We ran PBEsol ΔSCF on r2SCAN+rVV10 geometries on a surface Ru atom (bonded to H and 9 Ru, and to Si of the adsorbate; 0.1 Å above the adsorbate-free surface's top heavy atom) beside reacted SiH2 (split into SiH (on Ru) and H (on Ru)) on bare Ru(0001) surface (surface coverage 0.99 nm⁻²) (remark: its lab check passed, but had no case like this; other products may be lower) and found that its Fermi-referenced Ru 3d5/2 XPS binding energy calibrated to a single measured peak is 279.65 eV and its Ru 3d5/2 BE shift from the substrate signal is -0.35 eV.